Computed values

Ag3ScI6 (P31m) by r²SCAN -> volume 37.9 Å³/atom
ScPt6Zn (P4/mmm), (113) surface by r²SCAN -> work function 4.88 eV
Zn3Be8GaTe12 (P1) by r²SCANh -> formation energy -0.47 eV/atom
Pb2Hf3N2 (P6_3/mmc, no. 194) by r²SCAN -> density 12.48 g/cm³, cohesive energy 5.92 eV/atom, states at Fermi level 0.681 per eV per atom
WSr6O6F6 (R-3, no. 148) by derived from HSE06, and from the study of self-trapping (r²SCAN+rVV10, with the carrier's self-interaction removed), with any spin-orbit correction -> calculated band gap, with any spin-orbit shift, less the depth of the self-trapped hole's level 2.32 eV
SrBS2 (C2/m, no. 12) by r²SCAN -> calculated band gap 1.11 eV
Al2Ga4MnTa (P4/mmm, no. 123) by r²SCAN -> shear modulus 69 GPa, Young's modulus 170 GPa
Ca3ScAlSiS8 (P21/c), (20-1) surface by r²SCAN -> ionization energy 6.05 eV
Ti9Hf3K4N16 (P1, no. 1) by r²SCAN -> bulk modulus 165 GPa
TiGa4InSc3ZnO15 (C2/m, no. 12) by r²SCAN -> electronic permittivity 4.03, lowest optical vibration at Γ 34 cm⁻¹, highest vibration at Γ, with the longitudinal shift 864 cm⁻¹
2H-SiC (P63mc) by DD-RSH-CAM -> calculated excess of the least direct gap over the band gap by DD-RSH-CAM 1.85 eV
Si5O4N4 (Pmn21) by r²SCAN -> shear modulus 75 GPa, Young's modulus 194 GPa
GaIn5Pt3Rb (Pmmn, no. 59) by r²SCAN+rVV10 -> bulk modulus 43 GPa
Na7Be8MnSiO32As7 (I-4, no. 82) by r²SCAN -> density 3.39 g/cm³, energy above competing phases 20 meV/atom, cohesive energy 4.95 eV/atom
In2Ba3N4 (C2/c, no. 15), compare: mixture by RPBE -> volume in RPBE 21.39 Å³ per atom, formation energy in RPBE -0.101 eV per atom
Au2Cu6Pd4Y (Immm, no. 71), (001) face by RPBE -> adsorption energy of H by RPBE -0.40 eV, adsorption energy of OH by RPBE -0.54 eV, adsorption energy of H less that of OH by RPBE 0.14 eV
Ga2S3 (Cmc21) by r²SCAN+rVV10 -> electrons' least distance to the next band, among the states near their edge 0.14 eV, electron mass in the lightest direction 0.30 mₑ, electron mass in the heaviest direction 0.57 mₑ, distance from the electrons' edge to the other spin's 0.00 eV, electrons' distance to the next band at their edge 0.20 eV, holes' least distance to the next band, among the states near their edge 0.06 eV
Ta2Ru4SnGe (P4/mmm) by r²SCAN -> bulk modulus 252 GPa
V2ZnO4 (Fd-3m, no. 227) by r²SCAN -> formation energy -2.40 eV/atom
Ta4Hf4GeSi8As3SeS3 (P4mm, no. 99) by a learned potential, on slabs that it relaxed and DFT didn't -> mean surface energy of the equilibrium shape, from slabs that a learned potential relaxed and DFT didn't 1.03 J/m², share of the equilibrium shape on its main form of face, from slabs that a learned potential relaxed and DFT didn't 62 %, flatness of the equilibrium shape, from slabs that a learned potential relaxed and DFT didn't 3.46, elongation of the equilibrium shape, from slabs that a learned potential relaxed and DFT didn't 1, sphericity of the equilibrium shape, from slabs that a learned potential relaxed and DFT didn't 0.72
Tl5Ti12C8 (P-6m2, no. 187), (0001) face by r²SCAN -> adsorption energy of whole H2O in r2SCAN -0.13 eV
Cd3Ag2Br8 (R-3m, no. 166) by HSE06 -> calculated least direct gap 3.06 eV, calculated band gap with spin-orbit coupling 2.97 eV
Zr2N2Te (P4_2/nmc, no. 137) by r²SCAN -> volume 19.7 Å³/atom
Cu2CdGeTeS3 (Cm) by r²SCAN -> density 5.11 g/cm³, energy above competing phases 41 meV/atom, cohesive energy 3.39 eV/atom